Computed values

[PBEsol] MgCuZnO3 (P3m1), (11-20) face, slab thickness = 6.4 Å: density of states within about 0.2 eV of the Fermi level = 0.427 states/eV per atom, spin polarisation near the Fermi level = -65.47 %, largest spin moment on one atom = 0.545 μB
[SevenNet-0 (machine-learned potential)] KFe2As2 (I4/mmm), neutral missing As atom (VAs), supercell size: 25 atoms, reference: pure elements: formation energy = 3.1 eV
[LDA (VWN)] NiSi2 (Fm-3m), (111) surface, 6.3 Å film: density of states within about 0.2 eV of the Fermi level = 0.459 states/eV per atom
[HSE06@PBE] Ga2TeSe (P6_3mc), nanosheet, 4-layer stack (remark: doubtful): electron affinity = 4.8 eV
[PBE] HfSnS4 (I4_1/a): lattice constant a = 6.196 Å, lattice constant c = 13.25 Å, density = 5.557 g/cm³, mean distance to the nearest neighbour = 2.495 Å, shortest distance between two atoms = 2.476 Å
[LDA] Cd3ZnSe4 (P3m1), (11-20) surface, 6.3 Å film: ionization potential = 6.0 eV
[PBEsol] Ag5PS4 (Cmc2_1): calculated band gap = 0.7 eV
[PBE] Na2LiSbO4 (P-6m2), neutral Na antisite on the Li site (NaLi), -1% biaxial strain in the (0001) plane of the ordered structure, 32-atom supercell, referenced to the pure elements (remark: doubtful: it includes the strain energy of another functional's geometry): formation energy = 0.9 eV
[r2SCAN] AuNiO2 (P-4m2), O-site Cl (ClO) (next to 4 Ni), x_Cl = 25%: density of states within about 0.4 eV of the Fermi level = 0.434 states/eV per atom, spin polarisation near the Fermi level = -18.86 %, net spin moment of the cell = 2.639 μB, largest spin moment on one atom = 1.140 μB
[vdW-DF-cx] GaAl5P4Sb2 (P1): calculated widest gap near the Fermi level = 0.373 eV, calculated gap between filled and empty levels = 0.373 eV
[r2SCAN] Sn2GeSi5C4 (Pm) (remark: doubtful: the cell and its end members may not have kept one structure): energy of mixing from Ge3Si5C4 and Sn3Si5C4 in the Pm structure = 58.16 meV/atom
[PBE] wurtzite AlN (P63mc), (11-20) surface, 9.3 Å film: ionization potential = 5.8 eV [experimental value: AlN (P63mc): ionisation energy 9.5 eV (air-exposed epitaxial film, unchanged after sputter and anneal, synchrotron ARUPS)]
[rev-vdW-DF2] TaMoSSe3 (P3m1), Se-site As (AsSe) (site 2 of 3), 8.33% As-doped, under +1% (0001) epitaxial strain: density of states within about 0.4 eV of the Fermi level = 0.415 states/eV per atom
[HSE03] ZrOSe (P2_13), (001) face, slab thickness = 5.8 Å: electron affinity = 3.2 eV
[HSE06] CsSrBr3 (Cm): calculated band gap = 5.5 eV
[PBEsol] NbWMo (Fmm2), (010) face, slab thickness = 11.4 Å: work function = 4.7 eV